DFT results

Q: What does PBEsol give for KLiAl2S4 (space group #82)?
A: The formation energy is -1.21 eV/atom.

Task: estimate the r²SCAN+rVV10 result for LiCaSb2 (space group #129).
Answer: volume 25.4 Å³/atom

Task: estimate the optB86b-vdW result for thulium oxyiodide (space group #129) (remark: 4f moments left out).
Answer: magnetic moment 0.00 μB/atom

Q: What does HSE06 give for CoSc7Cl12 (space group #148)?
A: The calculated band gap is 0.57 eV.

Q: What does r2SCAN give for Pd6Tl2B (space group Fm-3m)?
A: The share of sunlight that a flat surface absorbs is 37 %, the plasmonic quality −ε1/ε2 at 633 nm is 0.69, the reflectance at 633 nm is 69 % and the transmittance of daylight through a film 10 nm thick is 28 %.

Q: What does r2SCAN give for SrSnN2 (space group R-3m)?
A: The volume is 14.4 Å³/atom.

Task: estimate the r2SCAN result for SrPb2Sn (space group P3m1).
Answer: magnetic moment 0.00 μB/atom

Q: What does r2SCAN give for CaMgSn2O6 (space group #146)?
A: The formation energy is -2.39 eV/atom.

Q: What does r2SCAN give for Y2Zr3O9 (space group #1) (remark: without LO-TO splitting)?
A: The highest zone-center phonon is 798 cm-1.

Q: What does r²SCAN+rVV10 give for Li5Cd2Bi5 (space group #99)?
A: The volume is 23.4 Å³/atom.

Q: What does r²SCAN+rVV10 give for TlBaBr3 (space group #148)?
A: The formation energy is -1.81 eV/atom.

Task: estimate the r2SCAN result for Rb2In5As (space group #129).
Answer: magnetic moment 0.00 μB/atom

Task: estimate the r²SCAN+rVV10 result for CsInSiS4 (space group #82).
Answer: volume 29.2 Å³/atom

Q: What does r²SCAN+rVV10 give for ZnGe2Se3 (space group P3m1)?
A: The energy above competing phases is 87 meV/atom.

Task: estimate the r²SCAN+rVV10 result for zirconium nitride chloride (space group #166) (remark: or more).
Answer: electron mass in the heaviest direction 50 mₑ

Task: estimate the a learned potential, Reuss's bound at 300 K, on a structure that the potential relaxed and DFT didn't result for LaTeBr (space group Pnma).
Answer: Reuss bulk modulus at 300 K by a learned potential 58.7 GPa